Simulation summary

Crystal, Space group, Case, Method, Result
wurtzite aluminum nitride, P6_3mc, "Ca–Y defect pair (Ca_Al–Y_Al), charge +1, spin 1, about Cs symmetry, nucleus: Al with 4 N at 1.85 to 1.90 Å, 1.9 Å from the atom with the most spin, mean of 2 alike", HSE06 hybrid DFT, quadrupole coupling eQVzz/h of ²⁷Al 6.62 MHz; field-gradient asymmetry η 0.65; net spin on the atom (in its Voronoi cell) -0.005 electrons; net s spin on the atom (in its PAW sphere) -0.003 electrons; net p spin on the atom (in its PAW sphere) -0.006 electrons; net d spin on the atom (in its PAW sphere) 0.003 electrons
alpha-aluminum oxide, R-3c, "Ga–vacancy defect pair (Ga_Al–V_O), charge -1, spin 1/2, about C1 symmetry, nucleus: Al with 5 O at 1.87 to 2.02 Å, 2.59 Å from the atom with the most spin", r2SCAN on HSE06 geometries, quadrupole coupling eQVzz/h of ²⁷Al -7.86 MHz; net spin on the atom (in its Voronoi cell) 0.243 electrons